Computed values

1. beta-GaS (space group P6_3/mmc, No. 194), uniaxially strained by -0.75% along [1-100]: PBE+D3(BJ) computed band gap 1.53 eV [expt.: unstrained GaS (P63/mmc): band gap 2.5 eV]
2. Al2Te3 (space group R3), +1.5% shear strain between [1-100] and [0001]: BLYP (remark: doubtful) hole mass (harmonic mean over directions) 0.498 m_e